Calculated properties

Formula; Method; Remark; log10 of the forward rate constant in s⁻¹ at 200 °C; log10 of the forward rate constant in s⁻¹ at 300 °C; log10 of the forward rate constant in s⁻¹ at 400 °C; log10 of the backward rate constant in site⁻¹ s⁻¹ at 300 °C and unit coverages
loss of one F atom from adsorbed BF2 to the Mo(110) surface, leaving BF* and F*; harmonic transition-state theory on RPBE//rev-vdW-DF2; -; 8.4; 9.1; 9.6; 5.5
loss of one H atom from adsorbed Ru(C2H5) to the Ru(10-15) surface, leaving Ru(C2H4)* and H*; harmonic transition-state theory on rev-vdW-DF2; "this method missed its lab check on barriers; the barrier may be too low, as DFT didn't follow the whole path"; 11.6; 12.0; 12.2; 7.6